Computed values

At the PBEsol level, YCuBC (space group P4/nmm) shows a cell volume per atom of 12.2 A^3/atom.